Calculated properties

Formula  Space group  Theory  Remark  ΔEf [eV per atom]
Ba2TlTaO6  Fm-3m  SCAN+rVV10  -  -2.75
ZrTaSnS6  P3m1  r2SCAN+D3(BJ)  -  -1.21
BaAuCdGe2  I-4m2  BLYP  doubtful: it includes the strain energy of another functional's geometry  -0.38
Cs3BS3  P63/m  DFT (LDA)  -  -1.13
AuIrO2  P63/mmc  DFT-r2SCAN  -  -0.43
ordered CuGaSe1.5Te0.5  C2  DFT-r2SCAN  -  -0.50
SnGe8Si3  Pmm2  PET-MAD-S 1.6 (machine-learned potential)  -  0.03
Ti2Ru5Ir  Amm2  DFT-PBEsol  -  -0.29
CoPt3  I4/mmm  DFT-r2SCAN  -  -0.10
Mo3Ru5  P-6m2  DFT-PBEsol  -  0.05
Na2PbI4  Cmmm  DFT-r2SCAN  -  -1.31
Al6AsSb5  P3m1  PBEsol+SOC  doubtful: it includes the strain energy of another functional's geometry  -0.14